formula & system & method & remark & density of states within about 0.4 eV of the Fermi level [states/eV per atom] \\
\hline
γ-pentaniobium trisilicide & Bi incorporated on the Si sublattice, 16.7% Bi doping & BLYP & doubtful: the average over energy may be far from the value at the Fermi level itself, and can even change the other way & 0.603 \\